Calculated properties

trigonal SrFe$_{5}$OsO$_{11}$ in P$\bar{3}$m1 by r2SCAN+U -> volumetric mass density 6.10 g/cm³, E$_{hull}$ (compound itself excluded from the hull) 27 meV/atom
monoclinic SbTeS in C2/m by optB86b-vdW -> magnetic moment per atom 0.00 μ_B/atom